Compound; System; Theory; Result
one NO molecule on free-standing monolayer h-BN with a triangular nine-atom hole (six B and three N) whose 9 rim atoms each carry one H; in its physisorption well on the way out; r²SCAN+rVV10; "COM distance from the sheet midplane 1.46 Å; radial distance of the mass center from the surface normal through the defect center 1.48 Å; angle between the line from the molecule's N to its O and the normal that points away from the sheet 45 degrees; sum of the net atomic Bader charges in the molecule -0.05 e; shortest distance from the molecule's N to the sheet's N 2.79 Å; d_min(N_mol–H_sheet) 2.54 Å"
single N2 molecule on a suspended graphene membrane with one hydrogen-passivated pore (six atoms of one ring removed, 6 edge sites, one H per site); at the top of the permeation barrier; r²SCAN+rVV10; "COM distance from the sheet midplane 0.00 Å; radial distance of the mass center from the surface normal through the defect center 0.00 Å; acute angle between the molecule's axis and the sheet's normal 28 degrees; sum of the net atomic Bader charges in the molecule -0.02 e; d_min(N_mol–H_sheet) 2.06 Å; N-N bond length in the molecule 1.100 Å"
one HF molecule on free-standing pristine monolayer 1H-MoS2; in its physisorption well; r²SCAN+rVV10; "COM distance from the sheet midplane 4.43 Å; angle between the line from the molecule's F to its H and the normal that points away from the sheet 148 degrees; sum of the net atomic Bader charges in the molecule -0.04 e; d_min(H_mol–S_sheet) 2.23 Å; F-H bond length in the molecule 0.939 Å; greatest distance by which a membrane atom is displaced 0.01 Å"